| Formula | Space group | System | Theory | Remark | Result |
|---|---|---|---|---|---|
| reaction CoCp(CO)2* → Co(CO)2* + (Cp)* on Si-terminated CoSi2(111) precovered with 16.1 Si per nm² | - | 1.49 nm² of surface per periodic cell | rev-vdW-DF2 | this method missed its lab check on clean surfaces' barriers; DFT didn't follow the whole path | activation barrier relative to the adsorbed reactant 0.36 eV; transition-state energy relative to the gas-phase reactant -0.50 eV |
| amorphous In-Zn oxide (In:Zn = 2:1) | - | Zn atom (bonded to 4 O; 3.67 Å from the defect) at two interstitial H from a split H2 (charge 0; as one H on metal and a hydroxyl; the metals nearest to either H are Zn at 1.6 Å, Zn at 2.4 Å, In at 2.5 Å, Zn at 2.6 Å and In at 2.7 Å) | DFT (r2SCAN) | not checked against measurements; a learned potential made the glass; with the core hole its sign may differ | initial-state ΔBE(Zn 1s) vs. the Zn mean in the defect-free film -0.03 eV; ΔEB(Zn 1s, initial state) with respect to the same site in the defect-free cell -0.05 eV |
| single Co adatom on Ta(110) with Ti in a quarter of its top layer | - | - | DFT-PBEsol | functionals disagree on its spin; the added element's arrangement is assumed | adatom–Ta bond length (shortest) at the most stable site 2.34 Å; vertical distance above the outermost atom of the clean surface, at the minimum-energy site 1.60 Å; Bader partial charge at the energetically preferred site -0.72 e; absolute Hirshfeld spin moment of the adatom at its most stable site 0.00 μB |
| 4H-SiC | - | As interstitial, 4H host, 1×10²⁰ defects per cm³ in charge state +5, scattering by free electrons and holes omitted | r²SCAN + T-matrix and Boltzmann transport | this method missed its lab check on dopants that give free carriers; the defect's scattering is probably a little low | lattice thermal conductivity perpendicular to the c axis at 300 K 172 W m-1 K-1; κph(300 K) along c 156 W m-1 K-1 |
| Si,Ti-codoped polar orthorhombic HfO₂ (Pca2₁) with 6.25% Si and 6.25% Ti on the cation sites | - | zero stress, one Hf₂₈Si₂Ti₂O₆₄ special quasirandom structure (SQS) | r²SCAN+rVV10 | not checked against measurements; the polar phase is strongly distorted | mean high-frequency relative permittivity 4.71 |
| Ir(111), with a quarter layer of O in fcc hollows (2×2) | - | O atom (in Cl3OW; bonded to W) of reacted WOCl4 (split into Cl3OW (on Ir and O) and Cl (on Ir)), coverage 0.98 per nm² | RPBE ΔSCF on r²SCAN+rVV10 geometries | not checked against measurements; other products may be lower | BE(O 1s) + Φ(adsorbate-free surface) − BE(O 1s, O bonded to W in WOCl₄ gas) -2.86 eV |
| gaseous YMe3 | - | name: trimethylyttrium | binary-encounter-Bethe (BEB) theory on G0W0 levels//ωB97X-D3(BJ) | not checked against measurements | peak electron-impact total ionization cross section (TICS) 16.4 Å²; E(σ_max) for electron-impact ionization 65 eV |
| InGaZnO₄ | #10 | N–N defect pair (N(O)–N(O)), Ga and Zn ordered in rows, charge -1, spin 1/2, on the O site with 2 Ga and 2 Zn at a mean 2.03 Å and the O site with 2 Ga and 2 Zn at a mean 2.03 Å, about C1 symmetry, nucleus: N with 2 Ga at 1.86 to 1.87 Å and 2 Zn at 1.94 to 2.07 Å, part of the defect, 3.32 Å from the atom with the most spin | r²SCAN on HSE06 geometries | in a test radical the isotropic part was over 25% off the all-electron value | isotropic part of the nitrogen-14 hyperfine tensor 0.20 MHz; ¹⁴N anisotropic hyperfine constant b (A∥ = a + 2b) 0.62 MHz |
| adsorbate-free diamond(001)-2×1 | - | neutral Sn atom on C's site, cell cross-section 1.01 nm² parallel to the surface | HSE06-D3(BJ)//r²SCAN+rVV10 | r2SCAN+rVV10 missed its lab check; includes a rearrangement of the surface; its electronic state is in doubt; other bonds change too | E_seg, 9th → 2nd layer (negative if favorable) -9.12 eV |
| the reaction WOF4* → WF4* + O* on Si-terminated tetragonal WSi2(112) precovered with 5.6 I per nm² | - | 1.24 nm² cell | r²SCAN+rVV10//rev-vdW-DF2 | the same calculation in rev-vdW-DF2 missed its lab check on clean surfaces' barriers; the surface itself rearranges; the layer has a lower arrangement that the search missed; the layer rearranges into a higher form than its reference, and a lower one may exist; may include a further rebuilding of the surface; DFT didn't follow the whole path | activation barrier relative to the adsorbed reactant 2.53 eV |
| amorphous multicomponent oxide with In, Ga and Zn cations in a mole ratio of 1:4:1 | - | O atom (bonded to 1 In, 1 Ga and 1 Zn; 2.44 Å from the defect) at interstitial H (charge -1; as H on metal; nearest metals Zn at 1.7 Å, In at 1.8 Å, Ga at 2.8 Å, Ga at 2.9 Å and Ga at 3.4 Å) | DFT (r2SCAN) | such values missed their lab check; a learned potential made the glass; usually not the lowest form at this charge; the sign means little, as η is near 1 | ¹⁷O C_Q -3.73 MHz; quadrupole asymmetry parameter η 0.96 |
| the reaction Cu(dmap)2* → Cu(CH3N(CH3)CH2CH(CH2)O)(dmap)* + H* on Al-terminated θ-CuAl2(001) precovered with 1.6 dmap per nm² | - | 1.83 nm² cell, dmap: 1-dimethylamino-2-propoxide | rev-vdW-DF2 | the surface itself rearranges; the layer rearranges into a higher form than its reference, and a lower one may exist | ZPE correction to Ea,fwd -0.22 eV |